According to r2SCAN+rVV10, BeAg₂GeTe₄ [I4̄] has a conduction-band density of states effective mass of 0.46 m_0, a lightest principal electron mass of 0.27 m_0, a maximum directional electron effective mass of 0.28 m_0, an interband spacing to the next-higher band at the electron band edge of 2.02 eV, a density of states effective mass of holes mdh of 0.47 m_0 and an effective hole mass mh* along the direction of smallest mass of 0.30 m_0. At the r2SCAN+D4 level, gold monoiodide [P4₂/ncm] shows a conduction-band density of states effective mass of 1.37 m_0, a minimum interband spacing to the next-higher band over near-edge electron states of 0.00 eV, a lightest principal electron mass of 0.42 m_0, a maximum directional electron effective mass of 0.57 m_0, an interband spacing to the next-higher band at the electron band edge of 0.09 eV and a density of states effective mass of holes mdh of 1.22 m_0. According to r2SCAN+rVV10, orthorhombic CsSnBr3 [Pnma] has a conduction-band density of states effective mass of 0.64 m_0, a lightest principal electron mass of 0.16 m_0, a maximum directional electron effective mass of 0.53 m_0, an interband spacing to the next-higher band at the electron band edge of 0.01 eV, a density of states effective mass of holes mdh of 0.10 m_0 and an effective hole mass mh* along the direction of smallest mass of 0.10 m_0. According to DFT-r2SCAN, NaSbSe2 [Fd-3m] has a conduction-band density of states effective mass of 1.24 m_0, a lightest principal electron mass of 0.28 m_0, a maximum directional electron effective mass of 0.28 m_0, an interband spacing to the next-higher band at the electron band edge of 0.90 eV, a density of states effective mass of holes mdh of 9.28 m_0 and an effective hole mass mh* along the direction of smallest mass of 1.17 m_0.